Simulation summary

LAK with a full core hole on r2SCAN geometries predicts that an O atom (neighbours In at 2.13 Å (which has 5 O), In at 2.16 Å (5 O), In at 2.28 Å (6 O), In at 2.42 Å (5 O); 2.72 Å from the defect) at an O vacancy (charge 0; the missing O was bonded to 4 In; nearest metals In at 1.9 Å, In at 2.1 Å, In at 2.3 Å, In at 2.3 Å and In at 3.4 Å) in a-InGaZnO (In:Ga:Zn = 10:1:1) (broadening of 1 eV, energy axis shifted so the ZnO peak matches experiment) (remark: such values missed their lab check; a learned potential made the glass) has an O K-edge onset energy (σ = 0.25 Mb) of 530.89 eV, a center of gravity of the O K-edge absorption from 528 to 548 eV of 538.02 eV, a location of the 1st of 3 maxima in the O K-edge absorption cross-section of 532.9 eV, a position of the 2nd of 3 oxygen K-edge absorption peaks of 538.5 eV and an O K-edge photoabsorption peak location (no. 3 of 3) of 545.8 eV. LAK with a full core hole on r2SCAN geometries predicts that an O atom (neighbours Ga at 1.82 Å (which has 4 O), In at 2.10 Å (5 O), In at 2.13 Å (6 O)) in low-density non-crystalline InGaZnO4 (mass density 4.75 g/cm³) (quenched structure 2, no defects, broadening of 1 eV, energy axis shifted so the ZnO peak matches experiment) (remark: such values missed their lab check; a learned potential made the glass) has an O K-edge onset energy (σ = 0.25 Mb) of 531.86 eV, a center of gravity of the O K-edge absorption from 528 to 548 eV of 538.63 eV, a location of the 1st of 3 maxima in the O K-edge absorption cross-section of 534.9 eV, a position of the 2nd of 3 oxygen K-edge absorption peaks of 537.9 eV and an O K-edge photoabsorption peak location (no. 3 of 3) of 541.9 eV. LAK with a full core hole on r2SCAN geometries predicts that an O atom (neighbours Ga at 1.94 Å (which has 5 O), Zn at 2.00 Å (5 O), In at 2.10 Å (5 O)) in a-InGaZnO (In:Ga:Zn = 2:1:1) (quenched structure 1, no defects, broadening of 1 eV, energy axis shifted so the ZnO peak matches experiment) (remark: such values missed their lab check; a learned potential made the glass) has an O K-edge onset energy (σ = 0.25 Mb) of 531.85 eV, a center of gravity of the O K-edge absorption from 528 to 548 eV of 538.29 eV, a location of the 1st of 3 maxima in the O K-edge absorption cross-section of 534.2 eV, a position of the 2nd of 3 oxygen K-edge absorption peaks of 538.1 eV and an O K-edge photoabsorption peak location (no. 3 of 3) of 543.3 eV. r2SCAN with a full core hole gives an O atom (neighbours Ga at 1.80 Å (which has 4 O), Zn at 1.96 Å (4 O), Zn at 2.00 Å (4 O)) in a-InGaZnO (In:Ga:Zn = 1:3:2) (quenched structure 4, no defects, broadening of 1 eV, energy axis shifted so the ZnO peak matches experiment) (remark: such values missed their lab check; a learned potential made the glass) an O K-edge onset energy (σ = 0.25 Mb) of 532.06 eV, a center of gravity of the O K-edge absorption from 528 to 548 eV of 538.57 eV, a location of the 1st of 4 maxima in the O K-edge absorption cross-section of 535.4 eV, a position of the 2nd of 4 oxygen K-edge absorption peaks of 539.3 eV, an O K-edge photoabsorption peak location (no. 3 of 4) of 542.0 eV and an energy of the 4th of 4 peaks in the oxygen K-edge X-ray absorption spectrum of 544.9 eV. r2SCAN with half a core hole gives an O atom (neighbours Ga at 1.82 Å (which has 4 O), Zn at 1.90 Å (4 O), Ga at 2.06 Å (5 O)) in a-InGaZnO (In:Ga:Zn = 1:3:6) (quenched structure 3, no defects, broadening of 1 eV, energy axis shifted so the ZnO peak matches experiment) (remark: such values missed their lab check; a learned potential made the glass) an O K-edge onset energy (σ = 0.25 Mb) of 531.93 eV, a center of gravity of the O K-edge absorption from 528 to 548 eV of 539.14 eV, a location of the 1st of 3 maxima in the O K-edge absorption cross-section of 534.5 eV, a position of the 2nd of 3 oxygen K-edge absorption peaks of 537.3 eV and an O K-edge photoabsorption peak location (no. 3 of 3) of 541.5 eV. r2SCAN with a full core hole gives an O atom (neighbours Zn at 1.87 Å (which has 4 O), Zn at 1.94 Å (5 O), Zn at 2.03 Å (6 O), Ga at 2.04 Å (5 O)) in amorphous In-Ga-Zn oxide (In:Ga:Zn = 1:1:4) (defect-free, quenched sample 3, 1 eV broadening, energy scale calibrated to ZnO's measured peak) (remark: such values missed their lab check; a learned potential made the glass) an O K-edge onset energy (σ = 0.25 Mb) of 532.24 eV, a center of gravity of the O K-edge absorption from 528 to 548 eV of 538.89 eV, a location of the 1st of 4 maxima in the O K-edge absorption cross-section of 534.7 eV, a position of the 2nd of 4 oxygen K-edge absorption peaks of 537.2 eV, an O K-edge photoabsorption peak location (no. 3 of 4) of 540.8 eV and an energy of the 4th of 4 peaks in the oxygen K-edge X-ray absorption spectrum of 543.7 eV. r2SCAN with a full core hole gives an O atom (neighbours Ga at 1.87 Å (which has 4 O), Zn at 1.98 Å (4 O), In at 2.14 Å (5 O), Zn at 2.31 Å (4 O)) in a-InGaZnO (In:Ga:Zn = 5:1:3) (quenched structure 4, no defects, broadening of 1 eV, energy axis shifted so the ZnO peak matches experiment) (remark: such values missed their lab check; a learned potential made the glass) an O K-edge onset energy (σ = 0.25 Mb) of 532.26 eV, a center of gravity of the O K-edge absorption from 528 to 548 eV of 538.38 eV, a location of the 1st of 2 maxima in the O K-edge absorption cross-section of 535.1 eV and a position of the 2nd of 2 oxygen K-edge absorption peaks of 543.4 eV. r2SCAN with half a core hole gives an O atom (neighbours Zn at 1.91 Å (which has 4 O), Zn at 2.08 Å (4 O), In at 2.09 Å (5 O), In at 2.22 Å (5 O)) in amorphous In-Ga-Zn oxide (In:Ga:Zn = 2:1:2) (defect-free, quenched sample 3, 1 eV broadening, energy scale calibrated to ZnO's measured peak) (remark: such values missed their lab check; a learned potential made the glass) an O K-edge onset energy (σ = 0.25 Mb) of 531.70 eV, a center of gravity of the O K-edge absorption from 528 to 548 eV of 538.94 eV, a location of the 1st of 3 maxima in the O K-edge absorption cross-section of 534.3 eV, a position of the 2nd of 3 oxygen K-edge absorption peaks of 537.4 eV and an O K-edge photoabsorption peak location (no. 3 of 3) of 542.2 eV. LAK with a full core hole on r2SCAN geometries gives an O atom (neighbours Ga at 1.87 Å (which has 4 O), Zn at 1.92 Å (4 O), In at 2.10 Å (5 O), Zn at 2.31 Å (4 O)) in a-InGaZnO (In:Ga:Zn = 3:1:1) (quenched structure 3, no defects, broadening of 1 eV, energy axis shifted so the ZnO peak matches experiment) (remark: such values missed their lab check; a learned potential made the glass) an O K-edge onset energy (σ = 0.25 Mb) of 532.23 eV, a center of gravity of the O K-edge absorption from 528 to 548 eV of 538.70 eV, a location of the 1st of 3 maxima in the O K-edge absorption cross-section of 534.8 eV, a position of the 2nd of 3 oxygen K-edge absorption peaks of 537.4 eV and an O K-edge photoabsorption peak location (no. 3 of 3) of 547.1 eV. r2SCAN with a full core hole predicts that an O atom (neighbours Zn at 1.92 Å (which has 4 O), Zn at 1.97 Å (4 O), Zn at 2.06 Å (5 O), In at 2.14 Å (5 O)) in amorphous In-Ga-Zn oxide (In:Ga:Zn = 3:1:2) (defect-free, quenched sample 3, 1 eV broadening, energy scale calibrated to ZnO's measured peak) (remark: such values missed their lab check; a learned potential made the glass) has an O K-edge onset energy (σ = 0.25 Mb) of 532.17 eV, a center of gravity of the O K-edge absorption from 528 to 548 eV of 538.69 eV, a location of the 1st of 3 maxima in the O K-edge absorption cross-section of 534.5 eV, a position of the 2nd of 3 oxygen K-edge absorption peaks of 537.6 eV and an O K-edge photoabsorption peak location (no. 3 of 3) of 541.7 eV. r2SCAN with a full core hole predicts that an O atom (neighbours In at 2.12 Å (which has 5 O), In at 2.13 Å (5 O), In at 2.21 Å (5 O), In at 2.44 Å (6 O); 1.59 Å from the defect) at an O vacancy (charge +2; the missing O was bonded to 3 In; nearest metals In at 2.3 Å, In at 2.4 Å, In at 2.5 Å, In at 2.8 Å and Ga at 3.7 Å) in amorphous ternary oxide containing indium and gallium in a mole ratio of 3 to 1 (broadening of 1 eV, energy axis shifted so the ZnO peak matches experiment) (remark: such values missed their lab check; a learned potential made the glass) has an O K-edge onset energy (σ = 0.25 Mb) of 531.59 eV, a center of gravity of the O K-edge absorption from 528 to 548 eV of 538.33 eV, a location of the 1st of 5 maxima in the O K-edge absorption cross-section of 533.3 eV, a position of the 2nd of 5 oxygen K-edge absorption peaks of 539.5 eV, an O K-edge photoabsorption peak location (no. 3 of 5) of 542.3 eV and an energy of the 4th of 5 peaks in the oxygen K-edge X-ray absorption spectrum of 544.4 eV. LAK with a full core hole on r2SCAN geometries gives the mean spectrum of 32 random O atoms in a-InGaZnO (In:Ga:Zn = 4:1:1) (without defects, with a broadening of 1 eV, energy calibration based on the measured peak position of ZnO) (remark: such values missed their lab check; a learned potential made the glass) an O K-edge onset energy (σ = 0.25 Mb) of 531.68 eV, a center of gravity of the O K-edge absorption from 528 to 548 eV of 538.33 eV, a location of the 1st of 2 maxima in the O K-edge absorption cross-section of 533.8 eV and a position of the 2nd of 2 oxygen K-edge absorption peaks of 537.4 eV. LAK with a full core hole on r2SCAN geometries gives an O atom (neighbours Zn at 1.93 Å (which has 4 O), Zn at 1.96 Å (2 O), Zn at 1.97 Å (5 O), In at 2.12 Å (5 O); 3.06 Å from the defect) at an O vacancy (charge 0; the missing O was bonded to 1 In and 3 Zn; nearest metals Zn at 1.4 Å, Zn at 1.8 Å, Zn at 1.9 Å, In at 2.3 Å and Zn at 3.0 Å) in amorphous ternary oxide containing indium and zinc in a mole ratio of 1 to 1 (broadening of 1 eV, energy axis shifted so the ZnO peak matches experiment) (remark: such values missed their lab check; a learned potential made the glass) an O K-edge onset energy (σ = 0.25 Mb) of 532.18 eV, a center of gravity of the O K-edge absorption from 528 to 548 eV of 538.74 eV, a location of the 1st of 3 maxima in the O K-edge absorption cross-section of 534.2 eV, a position of the 2nd of 3 oxygen K-edge absorption peaks of 536.3 eV and an O K-edge photoabsorption peak location (no. 3 of 3) of 545.3 eV. r2SCAN with half a core hole gives an O atom (of a hydroxyl; neighbours Ga at 1.86 Å (which has 4 O), In at 2.14 Å (5 O); H at 1.038 Å; 1.04 Å from the defect) at interstitial H (charge +1; as a hydroxyl; nearest metals Ga at 2.4 Å, In at 2.7 Å, Ga at 2.8 Å, In at 2.9 Å and In at 3.1 Å) in amorphous In-Ga oxide (In:Ga = 1:1) (1 eV broadening, energy scale calibrated to ZnO's measured peak) (remark: such values missed their lab check; a learned potential made the glass; includes a lasting rearrangement of the glass) an O K-edge onset energy (σ = 0.25 Mb) of 532.80 eV, a center of gravity of the O K-edge absorption from 528 to 548 eV of 540.45 eV, a location of the 1st of 2 maxima in the O K-edge absorption cross-section of 538.3 eV and a position of the 2nd of 2 oxygen K-edge absorption peaks of 541.8 eV. LAK with a full core hole on r2SCAN geometries predicts that an O atom (neighbours Zn at 1.84 Å (which has 3 O), Zn at 1.95 Å (4 O), Zn at 2.16 Å (5 O), In at 2.21 Å (6 O)) in amorphous In-Ga-Zn oxide (In:Ga:Zn = 1:1:2) (defect-free, quenched sample 1, 1 eV broadening, energy scale calibrated to ZnO's measured peak) (remark: such values missed their lab check; a learned potential made the glass) has an O K-edge onset energy (σ = 0.25 Mb) of 531.63 eV, a center of gravity of the O K-edge absorption from 528 to 548 eV of 538.63 eV, a location of the 1st of 3 maxima in the O K-edge absorption cross-section of 534.0 eV, a position of the 2nd of 3 oxygen K-edge absorption peaks of 538.0 eV and an O K-edge photoabsorption peak location (no. 3 of 3) of 544.0 eV. r2SCAN with half a core hole predicts that an O atom (neighbours Zn at 1.89 Å (which has 4 O), Zn at 1.98 Å (5 O), In at 2.13 Å (6 O), In at 2.22 Å (4 O); 3.19 Å from the defect) at an O vacancy (charge 0; the missing O was bonded to 2 In and 2 Zn; nearest metals Zn at 1.5 Å, In at 1.9 Å, In at 2.4 Å, Zn at 2.6 Å and Zn at 3.0 Å) in amorphous ternary oxide containing indium and zinc in a mole ratio of 1 to 3 (broadening of 1 eV, energy axis shifted so the ZnO peak matches experiment) (remark: such values missed their lab check; a learned potential made the glass; it may ionize in a larger cell; includes a lasting rearrangement of the glass) has an O K-edge onset energy (σ = 0.25 Mb) of 531.26 eV, a center of gravity of the O K-edge absorption from 528 to 548 eV of 538.77 eV, a location of the 1st of 2 maxima in the O K-edge absorption cross-section of 538.4 eV and a position of the 2nd of 2 oxygen K-edge absorption peaks of 545.2 eV.